copper indium aluminum sulfide (CuInAl4S8) (F-43m) by HSE06 hybrid DFT → computed band gap 1.9 eV
calcium lanthanum tin oxide (CaLa2SnO6) (R-3) by r2SCANh, of the electrons alone, at long wavelengths → birefringence 0.075, refractive index 1.992
Ba2PaO4 (Pbam) by r2SCAN meta-GGA (remark: the magnetic order is undecided) → largest atomic moment 0.23 μB, magnetisation 0.09 T
Rb2BaCr2O8 (R-3m) by r2SCAN+U with independent particles and r2SCAN+U's gap, where absorption reaches 1 per μm (remark: by direct transitions alone, 0.17 eV above the indirect gap) → photon energy at which absorption reaches 1 per μm 3.49 eV
yttrium nickel germanide (Y2NiGe6) (Cmce) by r2SCAN meta-GGA → bulk modulus 97 GPa
MgRuF6 (R-3) by r2SCAN with the gap of HSE06, with independent particles → film's extinction coefficient k at 193 nm 0.65, film's refractive index n at 193 nm 1.99
ScNiP (Pnma) by r2SCAN meta-GGA → shear modulus 97 GPa, Young's modulus 242 GPa
LaPd3S4 (Pm-3n), (111) surface by r2SCAN meta-GGA → surface energy 0.9 J/m²